Simulation summary

Ba2V3O9 (space group P2_1), Ta incorporated on the vanadium sublattice (site 2 of 3), 1 in 6 by r2SCAN → total spin moment per cell 2 Bohr magnetons, max. atomic spin moment ms 0.770 Bohr magnetons
hexagonal LiO (space group P63/mmc), Zn substituting for Li (site 1 of 2), 1 in 36 by PBEsol → total spin moment per cell 0.926 Bohr magnetons, max. atomic spin moment ms 0.063 Bohr magnetons
SrZnC2N4 (space group P2_1/m), neutral Sr vacancy defect, 32-atom cell by PBEsol (remark: doubtful) → total spin moment per cell 0.428 Bohr magnetons, max. atomic spin moment ms 0.032 Bohr magnetons
In4P3Sb (space group P1), neutral P vacancy defect (site 1 of 3), 32-atom cell by r²SCAN+rVV10 (remark: doubtful: the moment doesn't fit the electron count, so bands are partly filled on this k-mesh) → total spin moment per cell 0.667 Bohr magnetons, max. atomic spin moment ms 0.071 Bohr magnetons